According to transition-state theory on r2SCAN+rVV10, the reaction [O]* + Mo(CO)6 → [O]Mo(CO)5* + CO at a full inhibitor layer of CF3COOH (bound by CF3COOH → C2OF3* + O* + ½ H2; 3.9 per nm²), less one molecule per cell, on bare Mo(110) (1.54 nm² cell, gas at 10 Pa) (remark: not checked against measurements; no saddle was found; the products lie above the transition state; with estimated vibrations) has a log10 of the reaction probability per surface collision at 250 °C of -6.1.
At the transition-state theory on rev-vdW-DF2//r2SCAN+rVV10 level, the reaction O-H* + Hf(NMe2)4 → O-Hf(NMe2)3* + HNMe2 (Hf(NMe2)4 = tetrakis(dimethylamido)hafnium) at a full inhibitor layer of trimethoxy(propyl)silane (bound by Si(nPr)(OMe)3 + H* → SiC5H13O2* + CH4O; 1.8 per nm²), less one molecule per cell, on TiN(111), with a full layer of O in the places of the next N, and H on one O in three (1.62 nm² cell, gas at 10 Pa) (remark: not checked against measurements; an upper limit; with estimated vibrations) shows a log10 of the reaction probability per surface collision at 250 °C of 0.0.